Computed values

formula & system & functional & remark & initial-state O 1s binding-energy shift (relative to its element's mean in the defect-free film) [eV] & initial-state O 1s binding-energy shift (relative to the same atom without the defect) [eV] \\
\hline
amorphous InGaZnO4 (cooled at 3 K/ps) & O atom (bonded to 4 Zn; 2.60 Å from the defect) at interstitial H (charge +1; as a hydroxyl; nearest metals Zn at 2.3 Å, Ga at 2.4 Å, Zn at 2.4 Å, In at 2.6 Å and Zn at 2.7 Å) & r²SCAN & not checked against measurements; a learned potential made the glass; without the cell's charged background, about 0.2 eV higher per unit of positive charge; with the core hole its sign may differ & -0.46 & -0.10 \\